First-principles data

HSE06 predicts that CoPtCu10 in C2/m, #12 (P = 3 GPa) has a net spin moment of 0.16 Bohr magnetons per atom.
revTPSS predicts that Na2N3Br in P4/mbm has a conduction-band effective mass of 0.55 m₀.